First-principles data

Task: estimate the PBE+D3(BJ) result for a two-dimensional structure of HfTiS2Se2 (#6) (3 layers).
Answer: ⟨dNN⟩ 2.496 Å, thickness t measured between outermost atomic centres 14.76 Å and average interlayer spacing 5.848 Å

Q: What does PBEsol give for a Zr2Ni2In(100) slab (#127) (7.1 Å film)?
A: The ⟨dNN⟩ is 2.550 Å, the vertical distance between the film's topmost and bottommost nuclei is 5.568 Å and the shortest interatomic contact is 2.446 Å.

Task: estimate the r2SCAN result for a LaTh3Zn2(110) slab (#42) (4.8 Å film).
Answer: ⟨dNN⟩ 2.932 Å, vertical distance between the film's topmost and bottommost nuclei 3.412 Å and shortest interatomic contact 2.721 Å

Q: What does PBEsol give for a MnFeCo(100) slab (#42) (6.8 Å film)?
A: The ⟨dNN⟩ is 2.361 Å, the vertical distance between the film's topmost and bottommost nuclei is 5.856 Å and the shortest interatomic contact is 2.291 Å.